Calculated properties

gas-phase reaction W(CO)5(PF3) → W(CO)5 + PF3; a collision-limit estimate on ωB97M-V//PBE0-D3(BJ) (remark: not checked against measurements); log10 of the upper-bound first-order rate constant (s⁻¹) in the high-pressure limit at 200 °C -1.2; log10 of the upper-bound first-order rate constant (s⁻¹) in the high-pressure limit at 300 °C 2.3; log10 of the upper-bound first-order rate constant (s⁻¹) in the high-pressure limit at 400 °C 4.7
the gas-phase reaction LaCp2(NEt2) → LaCp2 + NEt2; a collision-limit estimate on ωB97M(2)//PBE0-D3(BJ) (remark: not checked against measurements); log10 of the upper-bound first-order rate constant (s⁻¹) in the high-pressure limit at 200 °C -17.5; log10 of the upper-bound first-order rate constant (s⁻¹) in the high-pressure limit at 300 °C -10.9; log10 of the upper-bound first-order rate constant (s⁻¹) in the high-pressure limit at 400 °C -6.2
gas-phase reaction Ti(SiMe3)(OMe)3 → Ti(OMe)3 + SiMe3; a collision-limit estimate on PBE0-D3(BJ) (remark: not checked against measurements); log10 of the upper-bound first-order rate constant (s⁻¹) in the high-pressure limit at 200 °C -1.1; log10 of the upper-bound first-order rate constant (s⁻¹) in the high-pressure limit at 300 °C 2.6; log10 of the upper-bound first-order rate constant (s⁻¹) in the high-pressure limit at 400 °C 5.2
gas-phase reaction ZrCl3(OPh) → ZrCl3 + OPh; a collision-limit estimate on CCSD(T)//PBE0-D3(BJ) (remark: not checked against measurements); log10 of the upper-bound first-order rate constant (s⁻¹) in the high-pressure limit at 200 °C -26.9; log10 of the upper-bound first-order rate constant (s⁻¹) in the high-pressure limit at 300 °C -18.9; log10 of the upper-bound first-order rate constant (s⁻¹) in the high-pressure limit at 400 °C -13.3
gas-phase reaction WOF4(NCMe) → WOF4 + MeCN, NCMe: acetonitrile; a collision-limit estimate on CCSD(T)//PBE0-D3(BJ) (remark: not checked against measurements); log10 of the upper-bound first-order rate constant (s⁻¹) in the high-pressure limit at 200 °C 8.7; log10 of the upper-bound first-order rate constant (s⁻¹) in the high-pressure limit at 300 °C 10.2; log10 of the upper-bound first-order rate constant (s⁻¹) in the high-pressure limit at 400 °C 11.3
gas-phase reaction Rh(OAc)3 → Rh(OAc)2 + OAc; a collision-limit estimate on PBE0-D3(BJ) (remark: not checked against measurements); log10 of the upper-bound first-order rate constant (s⁻¹) in the high-pressure limit at 400 °C -1.4
gas-phase reaction BCl2(Me-amd) → BCl(Me-amd) + Cl, Me-amd: N,N'-dimethylacetamidinato; a collision-limit estimate on PBE0-D3(BJ) (remark: not checked against measurements); log10 of the upper-bound first-order rate constant (s⁻¹) in the high-pressure limit at 200 °C -29.4
gas-phase reaction RuBr4 → RuBr3 + Br; a collision-limit estimate on CCSD(T)//PBE0-D3(BJ) (remark: not checked against measurements; the program warned about an electronic state); log10 of the upper-bound first-order rate constant (s⁻¹) in the high-pressure limit at 200 °C -3.4; log10 of the upper-bound first-order rate constant (s⁻¹) in the high-pressure limit at 300 °C 0.4; log10 of the upper-bound first-order rate constant (s⁻¹) in the high-pressure limit at 400 °C 3.1
gas-phase reaction Cu(C5Me5) → Cu + C5Me5; a collision-limit estimate on ωB97M-V//PBE0-D3(BJ) (remark: not checked against measurements; unsure, as CCSD(T) disagrees); log10 of the upper-bound first-order rate constant (s⁻¹) in the high-pressure limit at 200 °C -3.9; log10 of the upper-bound first-order rate constant (s⁻¹) in the high-pressure limit at 300 °C -0.4; log10 of the upper-bound first-order rate constant (s⁻¹) in the high-pressure limit at 400 °C 2.1
gas-phase reaction Re(CF3)(CO)5 → Re(CO)5 + CF3; a collision-limit estimate on PBE0-D3(BJ) (remark: not checked against measurements); log10 of the upper-bound first-order rate constant (s⁻¹) in the high-pressure limit at 200 °C -8.6; log10 of the upper-bound first-order rate constant (s⁻¹) in the high-pressure limit at 300 °C -3.7; log10 of the upper-bound first-order rate constant (s⁻¹) in the high-pressure limit at 400 °C -0.3
gas-phase reaction BMe2(SiH3) → BMe2 + SiH3; a collision-limit estimate on ωB97M(2)//PBE0-D3(BJ) (remark: not checked against measurements); log10 of the upper-bound first-order rate constant (s⁻¹) in the high-pressure limit at 200 °C -20.4; log10 of the upper-bound first-order rate constant (s⁻¹) in the high-pressure limit at 300 °C -13.6; log10 of the upper-bound first-order rate constant (s⁻¹) in the high-pressure limit at 400 °C -8.9
gas-phase reaction Hf(CF3)(OMe)3 → Hf(OMe)3 + CF3; a collision-limit estimate on ωB97M(2)//PBE0-D3(BJ) (remark: not checked against measurements); log10 of the upper-bound first-order rate constant (s⁻¹) in the high-pressure limit at 200 °C -17.2; log10 of the upper-bound first-order rate constant (s⁻¹) in the high-pressure limit at 300 °C -10.7; log10 of the upper-bound first-order rate constant (s⁻¹) in the high-pressure limit at 400 °C -6.2